| Crystal | Symmetry | System | Functional | Result |
|---|---|---|---|---|
| Lu2B2O4SeS | Cm | - | r2SCAN | density 5.066 g/cm³; mean NN distance 1.791 Å; a-axis lattice constant 16.15 Å; b lattice parameter 5.390 Å; c-axis length 4.117 Å; ∠(a, c) of the conventional cell 90.13 degrees |
| MgZn3S4 | P-43m | -4.5% biaxial strain in the (001) plane | r2SCAN | density 3.714 g/cm³; mean NN distance 2.325 Å; shortest S–neighbor distance in the first coordination shell 2.314 Å; distance from sulfur to the furthest atom in its first coordination sphere 2.391 Å; out-of-plane strain normal to (001) 5.353 % |
| Y2Ga3N5 | Imm2 | - | PBEsol | density 6.016 g/cm³; mean NN distance 2.021 Å; a-axis lattice constant 3.426 Å; b lattice parameter 19.82 Å; c-axis length 3.715 Å; mean distance between the yttrium site and the 4 closest atoms 2.323 Å |
| Mg2Pb2PAs3 | C2 | - | r2SCAN | density 5.234 g/cm³; mean NN distance 2.596 Å; a-axis lattice constant 13.63 Å; b lattice parameter 6.135 Å; c-axis length 6.084 Å; ∠(a, c) of the conventional cell 116.3 degrees |